Calculated properties

orthorhombic ZnSiN2 by hybrid DFT (HSE06) -> computed E_gap 4.86 eV
BiRbSbF7 (Pmn21) by hybrid DFT (HSE06) -> computed direct band gap 5.45 eV, computed SOC-corrected band gap 4.73 eV
GdF3 (P63/mmc) by DFT (r2SCAN) -> ρ 7.35 g cm⁻³, energy above the convex hull of competing phases 48 meV atom⁻¹, E_coh 6.03 eV per atom [measured: GdF3 (orthorhombic YF3 type, Pnma): density 7.047 g/cm³ (X-ray density, X-ray diffraction)]
UO6S (P31) by DFT (r2SCAN) -> static ε_r 6.7
Ir3Te4 (C2/m) by r2SCAN+rVV10 -> magnetic moment per atom 0.00 μB per atom
CdRbBO3 (P213) by DFT (r2SCAN) -> average electron effective mass 0.41 m₀
GaPd3 (I4/mcm) by DFT (r2SCAN) -> magnetic moment per atom 0.00 μB per atom
InPb2Te3 (P-3m1) by r2SCAN+rVV10 -> magnetic moment per atom 0.00 μB per atom